Within r2SCAN+rVV10, a surface Pd atom (bonded to 9 Pd, and to W of the adsorbate; 0.1 Å below the adsorbate-free surface's top heavy atom) beside reacted W(CO)6 (split into C5O5W (on Pd) and CO (on Pd)) on bare Pd(111) surface (areal coverage of 0.95 per square nanometer) (remark: other products may be lower) is found to have a shortest Pd-Pd bond distance of 2.65 angstrom, a longest Pd-Pd bond distance of 3.06 angstrom and a bond length between surface Pd and adsorbate W of 2.58 angstrom.